HfO2 (Pca21), La on Hf's site next to Zr on Hf's site, charge 0, spin 1/2, about C1 symmetry, nucleus: O with 3 Hf at 2.11 to 2.24 Å and 1 La at 2.43 Å, 4.66 Å from the atom with the most spin; DFT-HSE06 (remark: a lower, rearranged state exists; the electron may be partly the host's own); Np↑ − Np↓ in the atom's PAW sphere 0.015 electrons
hydroxylated α-cristobalite SiO2(101) (single silanols, 4.9 OH/nm²), C atom (in C4H10AlO3; bonded to 2 H, O and C) of the adsorbed product of the step O-AlEt2* + O3 → O-AlEt(CH2CH2-OOOH)* (earlier: AlEt3 monomer binds at O-H and loses Et as C2H6), θ = 0.61 nm⁻²; HSE06 ΔSCF on r2SCAN+rVV10 geometries (remark: its lab check passed, but had no case like this; the product may have lower forms); C 1s BE (vs. E_vac of the adsorbate-free surface, one-point calibration to experiment) 291.67 eV